r²SCAN-D4//ωB97X-D3(BJ) gives gas-phase negative ion formation via e⁻ + GeF₂Br₂ → GeFBr₂ + F⁻ (remark: not checked against measurements) a thermochemical threshold energy at 0 K of 1.68 eV.
CCSD(T)//ωB97X-D3(BJ) gives the gas-phase dissociative ionization e⁻ + PH2(NEtMe) → PH(NEtMe)⁺ + H + 2 e⁻ (remark: not checked against measurements) a thermochemical threshold energy at 0 K of 9.65 eV.
PBE0-D3(BJ)//ωB97X-D3(BJ) gives the gas-phase dissociative electron attachment e⁻ + Mg(iPr)Cl → Mg(iPr) + Cl⁻ (remark: not checked against measurements) a thermochemical threshold energy at 0 K of 1.16 eV.
B2GP-PLYP-D3(BJ)//ωB97X-D3(BJ) gives the gas-phase dissociative electron attachment e⁻ + TaH2 → TaH⁻ + H (remark: not checked against measurements; a ground state's spin is unsure) a thermochemical threshold energy at 0 K of 2.05 eV.